Calculated properties

DFT (r2SCAN) run on Mg2Ga3 (R-3m) finished: energy of formation = -0.06 eV per atom
DFT-PBEsol run on Ga2Al2N3P (P3m1), at 5 GPa finished: volume = 12.4 Å³ per atom
hybrid DFT (HSE06) run on CsBrF2 (Pnnm), at 8 GPa finished: calculated band gap = 4.91 eV
hybrid DFT (HSE06) run on Ge3Al5 (Cmmm) (remark: doubtful: it relaxed to a cell whose proportions differ from the given one's by over 8%) finished: calculated band gap = 0.00 eV
hybrid DFT (HSE06) run on Na4AuBr3 (Cmmm) finished: energy of formation = -1.32 eV per atom
DFT-PBEsol run on ScIn6GaN8 (P3m1) finished: volume = 14.8 Å³ per atom
hybrid DFT (HSE06) run on Al4P3As (R3m), -1.5% biaxial strain in the (0001) plane, other dimensions held finished: calculated band gap = 1.89 eV
BEEF-vdW run on Ti4PN2S (P-6m2) finished: energy of formation = -1.46 eV per atom
hybrid DFT (HSE06) run on SnGe (P3m1) finished: density of states within about 0.2 eV of the Fermi level = 0.077 states/eV per atom
PBEsol+DMFT run on 2H-CrS2 (P63/mmc) finished: largest lasting moment of a d shell in the paramagnet = 0.071 μB, largest instantaneous moment of a d shell = 1.957 μB
HSE12s run on Hf2AuC (R3m) finished: volume = 16.5 Å³ per atom
DFT-PBEsol run on BaSrBiTaO6 (Cm) finished: lowest optical phonon at the zone centre (negative if imaginary) = -31.45 cm⁻¹